Rb2NaMnO4 [P21/m], (10-1) surface, ending in Rb over O, from the bulk band edges
functional: hybrid DFT (HSE06)
E_vac − E_CBM: 0.5 eV

Sn₂Zn₂SbP₃(001) slab [C2], terminated by a half-occupied layer of Sb, with Zn beneath, from the bulk band edges
functional: hybrid DFT (HSE06)
E_vac − E_CBM: 3.7 eV

double perovskite La₂LiSbO₆(011) slab, terminated by a half-occupied layer of Li, with O beneath, from the bulk band edges
functional: hybrid DFT (HSE06)
E_vac − E_CBM: 0.1 eV

SrCa3IrO6 [C2], (11-1) surface, ending in Ca2O over O, from the bulk band edges
functional: DFT (r2SCAN)
E_vac − E_CBM: 2.9 eV